Computed values

LDA gives NiSi2 on Si, type B, doped to 3 × 10²⁰ cm⁻³ a W_sep of 2.77 J m-2, a depth of the Fermi level in the slab's own bands of 0.00 eV, a log₁₀ of the contact resistivity for n-type doping of -8.89 Ω cm² and a log10 of the p-type contact resistance-area product of -9.16 Ω cm².

GGA-PBEsol gives TiC/2.1 nm HfO₂/0.5 nm SiO₂ (O-plane vacancies: 3, contact-plane vacancies: 4, 2nd plane: 4 N) a W_sep of 10.5 J m-2.

GGA-PBE predicts that CoSi2 on Si, type B, 2/3 B in plane 1, doped to 2.5 × 10²⁰ cm⁻³ has a W_sep of 1.97 J m-2.